Ti2SiAsTe2 (P-4m2) was studied in LDA, where its lowest ω_opt(Γ) (< 0 if imaginary) equals 72.90 cm^-1.

Within rev-vdW-DF2, Co2Se (Cmcm) is found to have a ΔEf of -0.13 eV atom⁻¹.

CaZnOTe (#186) was studied in MACE-MPA-0 (machine-learned potential), where its K0 equals 49 GPa.

Within GGA-PBEsol, CrFe3PtNi (#25) (at 2.5 GPa) (remark: doubtful) is found to have a volume of 11.6 Å³ per atom.

In experiments on unstrained MnCo2Ge (Heusler, Fm-3m), the saturation moment per atom is 1.23 μB. Within PBEsol+SOC, MnCo2Ge (Fm-3m) (-3% biaxial strain in the (001) plane) is found to have a magnetic moment per atom of 1.25 μB/atom.

Within GGA-PBEsol, Ag9Au (#83) is found to have a volume of 16.6 Å³ per atom.

Within optB88-vdW, Au5GaP (#123) is found to have a calculated electronic band gap of 0.00 eV.

HfNbF6 (#123) (P4/mmm order with 67% unlike pairs) was studied in r²SCAN, where its volume equals 17.7 Å³ per atom.

Within GGA-PBEsol, Ca4ZnS5 (#166) is found to have a conduction-band effective mass of 0.46 m_e.

Sc4C2SbAs (#187) was studied in vdW-DF3-opt2, where its volume equals 16.9 Å³ per atom.

RhGa2Al6 (#189) was studied in MACE-MPA-0 (machine-learned potential), where its lowest ω_opt(Γ) (< 0 if imaginary) equals 88.81 cm^-1.

Nb4W3Mo2 (P-3m1) was studied in r²SCAN, where its electronic density of states near the Fermi level (within about 0.2 eV) equals 0.543 states/eV per atom.

Within GGA-PBEsol, Sc3VN4 (#13) is found to have a magnetic moment per atom of 0.00 μB/atom.

TiVNbN3 (#156) was studied in SCAN, where its electronic density of states near the Fermi level (within about 0.2 eV) equals 0.541 states/eV per atom.

ScMnPb (#129) was studied in r²SCAN (remark: doubtful), where its K0 equals 72 GPa.

HfRu3C (#221) (+1.6% biaxial strain in the (110) plane) was studied in GGA-PBEsol, where its volume equals 13.4 Å³ per atom.

Within MS2, Ti2Nb2CN (#156) (remark: doubtful: it includes the strain energy of another functional's geometry) is found to have a ΔEf of -0.87 eV atom⁻¹.

Within vdW-DF2, Nb2SiSe2 (#166) (remark: doubtful: it includes the strain energy of another functional's geometry) is found to have a ΔEf of -0.47 eV atom⁻¹.

RuIrO4 (#31) (+2.4% biaxial strain in the (001) plane, other dimensions held) was studied in r²SCAN, where its electronic density of states near the Fermi level (within about 0.4 eV) equals 0.505 states/eV per atom, its strain energy equals 23.92 meV/atom and its direction-averaged in-plane stress σip (positive for tension) equals 14.70 GPa.

Within revTPSS, Mo2PtS6 (#164) is found to have a calculated electronic band gap of 0.00 eV.

C4H8N3O4P (#1) (at 4.5 GPa) was studied in HSE06+D3, where its calculated minimum direct band gap equals 4.433 eV.

Ca4Ag4Bi3Sb (I4mm) was studied in r²SCAN, where its ΔEf equals -0.67 eV atom⁻¹.

Ga7N3As4 (#160) was studied in GGA-PBEsol, where its electronic density of states near the Fermi level (within about 0.4 eV) equals 0.079 states/eV per atom.

Sc3FeGa3Ge2 (#189) (+2% biaxial strain in the (10-10) plane, other dimensions held) was studied in GGA-PBEsol, where its calculated electronic band gap equals 0.00 eV.